We ran LDA+U on CsCuO₂ (Cmcm, orthorhombic) (remark: doubtful) and found that its calculated maximum bandgap in the neighbourhood of the Fermi energy is 1.381 eV.